First-principles data

* orthorhombic TiSi in Pnma, No. 62, off-stoichiometric, +0.2 at.% Si: r2SCAN + dilute-defect thermodynamics (remark: this method missed its lab check on diffusion in compounds) apparent activation energy for a-axis diffusion by the Si vacancy mechanism at 300 °C, vacancy formation plus migration 7.08 eV, apparent activation energy for a-axis diffusion by the Ti vacancy mechanism at 300 °C, vacancy formation plus migration 3.99 eV, total effective activation energy along a for diffusion by vacancy pairs (divacancies) at 300 °C, formation plus migration 5.80 eV, total effective diffusion barrier (formation + migration) for Si_i along [100] at 300 °C 3.26 eV